Calculated properties

crystal, symmetry, system, theory, result
alpha-quartz GeO2, #152, "Bi atom occupying a Ge lattice site (Bi_Ge), 1/9 substitution", DFT-r2SCAN, substitution energy E_sub 3.65 eV
La2IrGe3, Fmmm, "Pd substituting for Ir, 1 in 4", v2-sregTM, density of states within about 0.4 eV of the Fermi energy 0.447 states/eV per atom
SeTe3Zr4, #6, -, mBEEF, E_f -1.03 eV per atom
La2Pd4ScSi3, #115, "neutral Pd vacancy (V_Pd) (site 3 of 3), calculated in a cell of 30 atoms", r²SCAN+SOC, density of states within about 0.4 eV of the Fermi energy 0.638 states/eV per atom